compound  space group  system  measured  functional  result
rhombohedral Li3GeS2  R-3m  -  -  r2SCAN meta-GGA  density 2.45 g/cc; formation energy ΔEcp relative to the most competing phases 32 meV/atom; atomization energy per atom 3.59 eV atom⁻¹
LiMgSc5V2N8  P3m1  -  -  r2SCAN meta-GGA  density 4.37 g/cc; formation energy ΔEcp relative to the most competing phases 95 meV/atom; atomization energy per atom 5.84 eV atom⁻¹
SnNb2O5  Pc  -  -  r²SCAN+rVV10  density 5.72 g/cc; formation energy ΔEcp relative to the most competing phases 55 meV/atom; atomization energy per atom 6.42 eV atom⁻¹; DOS at the Fermi level 0.07 per eV per atom
orthorhombic CuC8  Pmmm  -  -  r²SCAN+rVV10  density 3.25 g/cc; atomization energy per atom 7.00 eV atom⁻¹; DOS at the Fermi level 0.137 per eV per atom
rhombohedral Cr2ReC  R-3m  no spin  -  r2SCAN meta-GGA  density 11.57 g/cc; atomization energy per atom 5.45 eV atom⁻¹; DOS at the Fermi level 0.771 per eV per atom
VRu2Ir  Cmcm  -  -  r2SCAN meta-GGA  density 13.63 g/cc; formation energy ΔEcp relative to the most competing phases 13 meV/atom; atomization energy per atom 6.40 eV atom⁻¹; DOS at the Fermi level 0.86 per eV per atom
tetragonal Mg2SiSe4  I-4  -  -  r²SCAN+rVV10  density 3.70 g/cc; formation energy ΔEcp relative to the most competing phases 72 meV/atom; atomization energy per atom 3.76 eV atom⁻¹
monoclinic Na4WSe4S  P2_1/c  -  -  r²SCAN+rVV10  density 3.74 g/cc; formation energy ΔEcp relative to the most competing phases 62 meV/atom; atomization energy per atom 3.62 eV atom⁻¹
NbVO5  P42/m  -  -  r2SCAN meta-GGA  density 4.39 g/cc; formation energy ΔEcp relative to the most competing phases 171 meV/atom; atomization energy per atom 6.16 eV atom⁻¹
InSbSiSe5  P-1  -  -  r²SCAN+rVV10  density 5.01 g/cc; formation energy ΔEcp relative to the most competing phases 12 meV/atom; atomization energy per atom 3.46 eV atom⁻¹
orthorhombic lithium metaborate  Pca2_1  -  LiBO2 (P21/c): density = 2.18 g/cm³  r2SCAN meta-GGA  density 2.89 g/cc; formation energy ΔEcp relative to the most competing phases -25 meV/atom; atomization energy per atom 5.92 eV atom⁻¹
monoclinic BaMnTaN3  P2_1/c  -  -  r2SCAN meta-GGA  density 7.13 g/cc; formation energy ΔEcp relative to the most competing phases -9 meV/atom; atomization energy per atom 5.72 eV atom⁻¹